DFT results

We ran optB88-vdW on the (110) surface of Ta3NbC (space group C2/m) (12.5 Å film) and found that its density of states within about 0.2 eV of the Fermi level is 0.782 states/eV per atom.
We ran r2SCAN+rVV10 on Ti₂CoGe₂ (100) (space group P4/mbm) (9.1-Å-thick slab) and found that its density of states within about 0.2 eV of the Fermi level is 0.508 states/eV per atom.
When a neutral Ga antisite on the Cu site in GaCuPdO₄ (space group Imma) (28 atoms/cell) is calculated with LDA (remark: doubtful), the net spin moment of the cell is 0.153 μB and the largest spin moment on one atom is 0.021 μB.
When Ni₂Fe (space group P-62m) is calculated with HSE06 (remark: doubtful: the cells may be in different spin or electronic states, so their differences needn't come from the stated change), the density of states within about 0.4 eV of the Fermi level is 0.344 states/eV per atom, the spin polarisation near the Fermi level is -31.45 % and the largest spin moment on one atom is 3.312 μB.
We ran r2SCAN on Au substituting for Cu (4-fold site) in Cu₃PdLa₂As₄ (space group C222) (1/9 substitution) (remark: doubtful: the k-mesh, or the interpolation on it, may be too coarse) and found that its lattice constant a is 6.180 Å and its lattice constant b is 6.226 Å.
When Pd₂Te₂SeS (space group P3m1) is calculated with rVV10, the bulk modulus is 63 GPa.
When Ba3LaAg4 (space group P4/mmm) is calculated with r2SCAN, the volume is 32.3 Å³ per atom.
When Bi substituting for Te (site 1 of 3) in a sheet of V₂Te₃ (with 16.7% bismuth) is calculated with r2SCAN (remark: doubtful), the work function is 4.58 eV.
When W₂Ti₂C₃ (001) (space group C2/m) (15.4-Å-thick slab) is calculated with r2SCAN+SOC, the computed band gap is 0.00 eV.
We ran PBEsol on ordered MgS₀.₂Se₀.₈ (010) (space group Immm) (5.4-Å-thick slab) and found that its surface energy is 0.36 J/m².
We ran r2SCAN+rVV10 on Co substituting for Os in Li4OsH6 (space group R-3c) (1 in 4) and found that its substitution energy is 1.19 eV.
When a neutral Cu vacancy (site 1 of 2) in Y2Cu3Si (space group Fmmm) (36-atom cell) is calculated with PBEsol, the density of states within about 0.4 eV of the Fermi level is 0.609 states/eV per atom.